ωB97M-V//r2SCAN+rVV10 run on low-cristobalite SiO2(101) with 4.9 single silanol groups per square nanometre, reaction La-O-H* + Hf(NMe2)4 → La-O-Hf(NMe2)3* + HNMe2 (next cycle's ligand exchange; following O-H* + LaCp3 → O-La(C5H5)2* + CpH and then O-La(C5H5)2* + H2O → O-La(C5H5)(OH)* + CpH and then O-La(C5H5)(OH)* + H2O → O-La(OH)2* + CpH; the grafted La is bonded to two O and two OH of the surface), lateral cell area of 1.63 nm² (remark: r2SCAN+rVV10 missed its lab check on barriers; a barrierless path may exist; a lower path may exist; other bonds change too) finished: activation energy from the adsorbed state = 0.88 eV
r2SCAN+rVV10 run on a-Al2O3 with a surface OH coverage of 7.2 per nm², reaction C3H9OSi* + H* → C3H10OSi at a full inhibitor layer of (dimethylamino)trimethylsilane (bound by SiMe3(NMe2) + H* → SiC3H9* + C2H7N; 2.7 per nm²), slab cell with a surface area of 1.11 nm² (remark: this method missed its lab check on layers' densities and losses; one patch of a glass that a learned potential made; the slab has a lower form) finished: activation energy barrier = 0.56 eV, energy of reaction to the adsorbed products = 0.43 eV, reaction energy after desorption of the gaseous product = 1.61 eV, desorption energy of the gaseous by-product = 1.17 eV